Within DFT-r2SCAN, orthorhombic intermetallic Ce2Sn5 in Cmmm is found to have a Ce 5d orbital occupancy per atom of 2.4, an E_F-referenced center of mass of the occupied Ce 5d partial DOS of -2.63 eV, a Ce 4f orbital occupancy per atom of 1.2, an E_F-referenced center of mass of the occupied Ce 4f partial DOS of -0.42 eV, a Sn 5s orbital occupancy per atom of 1.5 and an E_F-referenced center of mass of the occupied Sn 5s partial DOS of -7.06 eV.
Within r²SCAN+rVV10, hexagonal calcium lead phosphide CaPb2P2 in P6_3/mmc is found to have a Pb 6s orbital occupancy per atom of 1.8, a mean energy of the filled lead 6s states measured from the valence band edge of -8.32 eV, a Pb 6p orbital occupancy per atom of 2.0, a P 3p orbital occupancy per atom of 4.1 and a mean energy of the filled phosphorus 3p states measured from the valence band edge of -2.77 eV.